Simulation summary

[r²SCAN] amorphous InGaZnO4 quenched at 3 K/ps, Ga atom (neighbours O at 1.87, 1.93, 1.98, 1.99 and 2.07 Å; nearest metal Ga at 2.90 Å), quenched sample no. 4, free of defects (remark: not checked against measurements; a learned potential made the glass): initial-state Ga 1s binding-energy shift (relative to its element's mean in the defect-free film) = 0.41 eV